Computed values

PBEsol+D3 predicts that Lu2S3 (space group No. 167) (remark: doubtful) has a conduction-band effective mass of 0.84 m_0.
LDA gives Ge3N4 (space group I-43d) a conduction-band effective mass of 0.25 m_0.
PBEsol predicts that ZnSiN2 (space group P3m1) has a conduction-band effective mass of 0.22 m_0.
rev-vdW-DF2 gives a sheet of CdTeMoO6 (space group P-421m) (2 layers) (remark: doubtful: the result may have an error that comes from the set-up or the analysis) a conduction-band effective mass of 1.44 m_0.